{"formula": "Sr₇PbNb₁₆O₃₂", "sg": "#8", "xc": "r2SCANh", "net spin moment [Bohr magnetons per atom]": 0.00}
{"formula": "HgPdP₂O₇", "sg": "#15", "xc": "r²SCAN", "formation enthalpy [eV per atom]": -1.68}
{"formula": "Tl₃AsO₄", "sg": "#173", "xc": "r²SCAN", "mass density [g/cm³]": 7.26, "energy relative to competing phases [meV atom⁻¹]": -91, "atomization energy per atom [eV per atom]": 3.75}
{"formula": "PrRhI", "sg": "P4/nmm", "xc": "r2SCAN+D4", "E_exfol [meV/Å^2]": 13.8, "exfoliation energy E_exf (dispersion term omitted) [meV/Å^2]": 3.83}
{"formula": "Sc₅GaS₄", "sg": "#87", "xc": "r2SCAN+rVV10", "modulus of rigidity [GPa]": 65, "Young's modulus [GPa]": 160}
{"formula": "ThSiTe", "sg": "#139", "xc": "r2SCAN+rVV10", "formation enthalpy [eV per atom]": -1.02}
{"formula": "V2Mo2C3", "sg": "C2/m", "case": "dilute Cu solute", "xc": "r²SCAN", "dilute heat of solution of Cu [eV]": 1.91, "Cu solution enthalpy at saturation [eV]": 1.91, "Cu solute misfit volume ΔV [Å3]": -1.0, "change in heat of solution ΔH_sol on going from the elemental reference to saturation [eV]": 0.00}
{"formula": "Sr3Rh2Sn7", "sg": "Cmmm", "case": "(111) surface", "xc": "r²SCAN", "work function φ [eV]": 3.82}